Q: What does r2SCAN meta-GGA give for SrRh4Si4 [P42/nmc]?
A: The smallest silicon–silicon separation d_min is 2.38 Å, the nearest-neighbour Rh–Si distance is 2.39 Å and the nearest-neighbour Sr–Si distance is 3.21 Å.

Q: What does r2SCAN meta-GGA give for TiNi2Al5 [I4/mmm]?
A: The nearest-neighbour Ni–Al distance is 2.40 Å and the nearest-neighbour Ti–Al distance is 2.77 Å.

Q: What does r2SCAN+U+rVV10 give for Cs2TlMnBr6 [Fm-3m]?
A: The nearest-neighbour Mn–Br distance is 2.62 Å, the nearest-neighbour Tl–Br distance is 2.93 Å and the nearest-neighbour Cs–Br distance is 3.93 Å.

Task: estimate the r2SCAN meta-GGA result for NbPdPt2 [Pmmn].
Answer: nearest-neighbour Nb–Pt distance 2.76 Å and nearest-neighbour Nb–Pd distance 2.78 Å

Q: What does r2SCAN+rVV10 give for LiScGeS3 [P21/m]?
A: The nearest-neighbour Ge–S distance is 2.40 Å, the nearest-neighbour Sc–S distance is 2.56 Å and the nearest-neighbour Li–S distance is 2.61 Å.

Q: What does r2SCAN meta-GGA give for La3CoIn3Si2 [P-62m]?
A: The nearest-neighbour Co–In distance is 2.85 Å, the nearest-neighbour In–Si distance is 2.92 Å and the nearest-neighbour La–Co distance is 3.00 Å.

Q: What does r2SCAN meta-GGA give for CsNaPdH2 [I4mm]?
A: The nearest-neighbour Pd–H distance is 1.66 Å, the nearest-neighbour Na–H distance is 2.87 Å and the nearest-neighbour Cs–H distance is 2.92 Å.

Task: estimate the r2SCAN meta-GGA result for CdBeSe2 [Pmc21].
Answer: nearest-neighbour Be–Se distance 2.23 Å and nearest-neighbour Cd–Se distance 2.63 Å

Task: estimate the r2SCAN meta-GGA result for LaMg2Sn2 [P4/mmm].
Answer: smallest tin–tin separation d_min 2.79 Å, nearest-neighbour Mg–Sn distance 2.93 Å and nearest-neighbour La–Sn distance 3.50 Å

Task: estimate the r2SCAN meta-GGA result for Zr2Ta4Sn3C3 [C2/c].
Answer: nearest-neighbour Ta–C distance 2.18 Å, nearest-neighbour Zr–C distance 2.31 Å and nearest-neighbour Ta–Sn distance 2.99 Å

Task: estimate the r2SCAN+rVV10 result for C7H16N2O [P21212].
Answer: nearest-neighbour H–N distance 1.02 Å, nearest-neighbour C–H distance 1.09 Å and nearest-neighbour C–O distance 1.25 Å

Task: estimate the r2SCAN meta-GGA result for Ba [Cmcm].
Answer: smallest barium–barium separation d_min 4.42 Å

Task: estimate the r2SCAN meta-GGA result for NbNiZn [P63/mmc].
Answer: nearest-neighbour Ni–Zn distance 2.47 Å and smallest niobium–niobium separation d_min 2.59 Å

Q: What does r2SCAN meta-GGA give for Ta2Ir3B5 [Imm2]?
A: The smallest boron–boron separation d_min is 1.79 Å, the nearest-neighbour Ir–B distance is 2.19 Å and the nearest-neighbour Ta–B distance is 2.27 Å.

Task: estimate the r2SCAN meta-GGA result for Sc4MgIr2 [R-3m].
Answer: nearest-neighbour Sc–Ir distance 2.67 Å and nearest-neighbour Sc–Mg distance 2.91 Å

Q: What does r2SCAN meta-GGA give for Ba2AuIn3Ga4 [P-4m2]?
A: The nearest-neighbour Au–Ga distance is 2.75 Å, the nearest-neighbour In–Ga distance is 2.75 Å and the nearest-neighbour Ba–In distance is 3.61 Å.

Task: estimate the r2SCAN meta-GGA result for MnTa6C3S6 [C2/m].
Answer: nearest-neighbour Ta–C distance 2.22 Å, nearest-neighbour Ta–S distance 2.51 Å and nearest-neighbour Mn–S distance 2.52 Å

Task: estimate the r2SCAN meta-GGA result for CaZn5Ga2 [Immm].
Answer: nearest-neighbour Zn–Ga distance 2.48 Å and nearest-neighbour Ca–Ga distance 3.12 Å

Q: What does r2SCAN meta-GGA give for SrBe13 [Fm-3c]?
A: The smallest beryllium–beryllium separation d_min is 2.16 Å and the nearest-neighbour Sr–Be distance is 3.08 Å.

Q: What does r2SCAN+U give for Rb2Pu(PO4)2 [P-3]?
A: The nearest-neighbour P–O distance is 1.51 Å, the nearest-neighbour Pu–O distance is 2.24 Å and the nearest-neighbour Rb–O distance is 2.79 Å.

Task: estimate the r2SCAN meta-GGA result for NaNpO3 [Cc].
Answer: nearest-neighbour Np–O distance 2.01 Å and nearest-neighbour Na–O distance 2.35 Å

Task: estimate the r2SCAN meta-GGA result for Ca3ZrRh4 [P4/mmm].
Answer: nearest-neighbour Zr–Rh distance 2.78 Å and nearest-neighbour Ca–Rh distance 2.90 Å

Q: What does r2SCAN+rVV10 give for Cs3AgSe [P21/m]?
A: The smallest silver–silver separation d_min is 2.75 Å, the nearest-neighbour Cs–Ag distance is 3.45 Å and the nearest-neighbour Cs–Se distance is 3.57 Å.

Task: estimate the r2SCAN meta-GGA result for Ba6Ag2S [P21/c].
Answer: nearest-neighbour Ba–S distance 3.12 Å and nearest-neighbour Ba–Ag distance 3.44 Å